According to r2SCAN+rVV10, Cu(111) on LaAlO3(10−14) (rhombohedral perovskite structure) has an equilibrium interface separation d_eq of 2.00 Å.

At the r2SCAN+rVV10 level, the Sb (0001)/LiGaO₂ (010) interface shows an equilibrium interface separation d_eq of 2.12 Å.

At the r2SCAN+rVV10 level, Ir(111) on TiO2(001) (anatase structure) shows an equilibrium interface separation d_eq of 2.10 Å.

According to r2SCAN+rVV10, the Ag (111)/Y₂Si₂O₇ (110) interface has an equilibrium interface separation d_eq of 2.39 Å.

According to r2SCAN+rVV10, the Co (0001)/CaSnO₃ (001) interface has an equilibrium interface separation d_eq of 1.24 Å.

At the r2SCAN+rVV10 level, the Ir (111)/CaZrO₃ (001) interface shows an equilibrium interface separation d_eq of 2.00 Å.

According to r2SCAN+rVV10, the Rh (001)/polar orthorhombic hafnia-type HfO₂ (210) interface has an equilibrium interface separation d_eq of 1.67 Å.

At the r2SCAN+rVV10 level, Sn(100) on Sr-ended SrZrO3(101) (orthorhombic perovskite structure) shows an equilibrium interface separation d_eq of 2.81 Å.

According to r2SCAN+rVV10, the Ba (110)/LaScO₃ (100) interface has an equilibrium interface separation d_eq of 2.46 Å.

At the r2SCAN+rVV10 level, the Pt₃Sn (111)/corundum-type Al₂O₃ (0001) interface shows an equilibrium interface separation d_eq of 2.29 Å.

According to r2SCAN+rVV10, the Pt (001)/CdF₂ (110) interface has an equilibrium interface separation d_eq of 2.38 Å.

At the r2SCAN+rVV10 level, the Co (0001)/NaTaO₃ (120) interface shows an equilibrium interface separation d_eq of 1.44 Å.